Calculations on BaSrGa4O8 [P-31m] with PBEsol yield a bulk modulus of 99 GPa.